Calculated properties

Q: What does SevenNet-0+D3(BJ) (machine-learned potential) give for Ba₂Sr₄PbSnO₂ [No. 115]?
A: The energy of formation is -1.56 eV/atom.

Task: estimate the rev-vdW-DF2 result for Ge₂ScBiSb₂Te₈ [No. 160].
Answer: energy of formation -0.31 eV/atom

Task: estimate the PBE result for Sc₃InN₄ [No. 12] (remark: doubtful: it includes the strain energy of another functional's geometry).
Answer: energy of formation -1.39 eV/atom

Q: What does SevenNet-0 (machine-learned potential) give for Ge₂C₃Si₃ [No. 156]?
A: The energy of formation is 0.24 eV/atom.

Q: What does rev-vdW-DF2 give for GeSc₂SeTe₃ [No. 44] (remark: doubtful: it includes the strain energy of another functional's geometry)?
A: The energy of formation is -0.91 eV/atom.

Q: What does r2SCAN give for GaAlSb2 [Cm] (remark: doubtful: it includes the strain energy of another functional's geometry)?
A: The energy of formation is 0.09 eV/atom.

Q: What does PET-OMAD-S (machine-learned potential) give for HgZnSnSe₃S [No. 1]?
A: The energy of formation is -0.39 eV/atom.

Q: What does rev-vdW-DF2 give for W₄As₄IBr₃ [No. 6]?
A: The energy of formation is 0.02 eV/atom.

Task: estimate the optB88-vdW result for LuInTa₂O₈ [No. 3].
Answer: energy of formation -3.09 eV/atom

Q: What does PBE give for Ta2NbC3 [I4/mmm] (remark: doubtful: it includes the strain energy of another functional's geometry)?
A: The energy of formation is -0.65 eV/atom.

Q: What does PBEsol give for Au4Pb2AsP2Sb [Cm]?
A: The energy of formation is 0.01 eV/atom.

Q: What does r2SCAN give for A15 trimolybdenum silicide [No. 223] (remark: doubtful: it includes the strain energy of another functional's geometry)?
A: The energy of formation is -0.32 eV/atom.
In the lab, it shows a formation enthalpy of -125.2 kJ/mol (single crystal, 298 K).

Q: What does optB88-vdW give for a two-dimensional crystal of MoSTe [No. 164] (1-layer) (remark: doubtful: it includes the strain energy of another functional's geometry)?
A: The energy of formation is -0.44 eV/atom.

Q: What does r2SCAN give for VMnCrAlO₆ [No. 146] (remark: doubtful: it includes the strain energy of another functional's geometry)?
A: The energy of formation is -2.58 eV/atom.

Q: What does PBEsol give for Ta₃Nb₃CN₅ [No. 99]?
A: The energy of formation is -1.09 eV/atom.

Q: What does r²SCAN+D3(BJ) give for InGaAl₂SeS₅ [No. 6] (remark: doubtful: it includes the strain energy of another functional's geometry)?
A: The energy of formation is -0.97 eV/atom.

Q: What does PET-OMat-S (machine-learned potential) give for AlBNP [No. 156]?
A: The energy of formation is -0.77 eV/atom.

Task: estimate the LDA result for orthorhombic barium germanate (remark: doubtful: it includes the strain energy of another functional's geometry).
Answer: energy of formation -2.57 eV/atom

Task: estimate the PBE result for Sn₂Si₂GeC₃ [No. 160].
Answer: energy of formation 0.38 eV/atom

Task: estimate the vdW-DF-cx result for HfTiCl₈ [No. 3] (remark: doubtful: it includes the strain energy of another functional's geometry).
Answer: energy of formation -1.88 eV/atom

Q: What does PBE give for HgAg₃ [No. 221] (remark: doubtful: it includes the strain energy of another functional's geometry)?
A: The energy of formation is 0.10 eV/atom.

Q: What does MACE-MPA-0 (machine-learned potential) give for tantala (Ta₂O₅) [No. 65]?
A: The energy of formation is -3.04 eV/atom.
Experimentally, Ta2O5 (phase not stated) has a formation enthalpy of -2047 kJ/mol, or -3.0308 eV/atom (298 K).

Q: What does SevenNet-0 (machine-learned potential) give for Sc₃AlInN₅ [No. 8]?
A: The energy of formation is -1.33 eV/atom.

Task: estimate the AM05 result for V₅S₄ [No. 87] (remark: doubtful: it includes the strain energy of another functional's geometry).
Answer: energy of formation -1.01 eV/atom